First-principles data

crystal, space group, case, functional, remark, result
MoP, "P-6m2, no. 187", "suspended (10-10)-oriented film, 0.84 nm in thickness,, P-terminated upper face, dissimilar lower face, 6 atomic layers, I ∥ [1-210] at 300 K", PBEsol + non-self-consistent spin-orbit coupling on rescaled r2SCAN geometries, not checked against measurements, ballistic conductance per unit width G/W 7.89 G₀/nm; ballistic conductance per unit cross-sectional area 0.732 ×10¹⁵ S/m²; ballistic conductance per unit area relative to bulk 1.17; CRTA conductivity divided by the bulk value at identical τ 0.659
clean W(110), -, "reaction Hf(NMe2)4 → C8H23HfN4* + H* (by C-H scission; Hf(NMe2)4 = tetrakis(dimethylamido)hafnium) at a full inhibitor layer of chlorotrimethylsilane (bound by SiMe3Cl → SiC3H9* + Cl*; 2.0 per nm²), 1.48 nm² supercell", rev-vdW-DF2//r2SCAN+rVV10, "not checked against measurements; a product has no bond to the surface, and might desorb; the inhibitors move aside, over an unknown barrier", adsorbed-product state energy with respect to the isolated reactants -0.14 eV
decomposition of surface-bound CCHCH2CO to surface-bound CCHCHCO and hydrogen adatom on Ru(0001), -, -, optB88-vdW//rev-vdW-DF2, not checked against measurements, "surface reaction energy ΔE, each adsorbate in its own cell -0.35 eV"
the gas-phase dissociative ionization e⁻ + ZrCl2(NH2) → ZrCl(NH2)⁺ + Cl + 2 e⁻, -, -, PBE0-D3(BJ)//ωB97X-D3(BJ), not checked against measurements, thermodynamic energy threshold E_thr at 0 K 11.91 eV
wurtzite Al0.67Sc0.33N co-doped with Ca on 2.08% of cation sites and O on 2.08% of anion sites, -, "no applied stress, one quasirandom Al31Sc16CaN47O supercell, lowest-energy route found for polarity inversion of 48 f.u., path unconstrained", HSE06 on r2SCAN+rVV10 geometries, -, computed electronic band gap (at the transition state) 4.14 eV
amorphous Al2O3 with 7.2 OH per nm², -, "phenol adsorbed, 1.11 nm² cell", r2SCAN+rVV10, includes a surface proton's move; one patch of a glass that a learned potential made; the slab has a lower form, "shortest adsorbate–surface H–O distance (H of the adsorbate, O of the surface) 1.43 Å; shortest adsorbate–surface O–H distance (O of the adsorbate, H of the surface) 1.50 Å; largest O-H bond stretch on adsorption 10 %; Bader net charge of the adsorbate 0.00 e"
gas-phase reaction Al(C2H5)2(dmap) → AlH(C2H5)(dmap) + C2H4, -, dmap: 1-dimethylamino-2-propoxide, optB88-vdW//PBE0-D3(BJ), the same calculation in ωB97M-V missed its lab check, enthalpy change for the reaction at 298 K 109.1 kJ/mol
Na + Mn system (two neutral atoms in free space), -, "lowest-energy state found, ratio of the interatomic potential to the unscreened nuclear repulsion", scalar-relativistic r2SCAN, not checked against measurements, screening function φ(0.45 Å) 0.0883; screening function φ(0.5 Å) 0.0710; screening function φ(0.6 Å) 0.0482; screening function φ(0.7 Å) 0.0349; screening function φ(0.8 Å) 0.0261; screening function φ(0.9 Å) 0.0193